Simulation summary

Crystal	Space group	Case	Theory	Remark	Highest zone-center phonon frequency [cm-1]
Hf2SnS5Te	P1	-	rVV10	without LO-TO splitting	312
RbYIn2I6	R3	-	PBEsol	without LO-TO splitting	155
Ba2Mg3Zn	R-3m, rhombohedral	-	SevenNet-0 (machine-learned potential)	without LO-TO splitting	179
BSi2As	I-42d, tetragonal	biaxial ε∥ = -0.75%, (001) plane	r²SCAN	without LO-TO splitting	766